Calculated properties

We ran DD-PBE0 on HSE06 geometries on chromium on the silicon site (Cr_Si) in 4H-silicon carbide (P63mc) (4H polytype, charge -2, spin 2, on the quasi-cubic site of Si, about C3v symmetry, nucleus: C with 4 Si at 1.87 to 1.92 Å, 4.8 Å from the atom with the most spin, mean of 3 alike) and found that its isotropic ¹³C hyperfine coupling a is 1.80 MHz, its axial ¹³C hyperfine coupling b (A∥ = a + 2b) is 0.22 MHz and its net spin on the atom (in its Voronoi cell) is 0.004 electrons. When O on C's site next to a vacancy of C in C (Fd-3m) (charge 0, spin 1, about C3v symmetry, nucleus: C with 3 C at 1.49 to 1.50 Å, with the most spin, mean of 3 alike) is calculated with r²SCAN on HSE06 geometries (remark: in a test radical the isotropic part was over 25% off the all-electron value), the isotropic ¹³C hyperfine coupling a is 147 MHz and the axial ¹³C hyperfine coupling b (A∥ = a + 2b) is 28.7 MHz.